Within HSE06, S replacing O (site 3 of 7) in K2Mo2O7 (P-1, triclinic) (1 out of 28) is found to have a unit-cell edge length a of 7.187 Å, a cell parameter along the b axis of 7.370 Å, a lattice parameter c of 7.745 Å, an average nearest-neighbor distance at the doped site of 2.186 Å and a volume change per atom of 2.978 %. Within r²SCAN, In6N5As (Cm, monoclinic) is found to have a unit-cell edge length a of 6.322 Å, a cell parameter along the b axis of 11.01 Å and a lattice parameter c of 6.312 Å.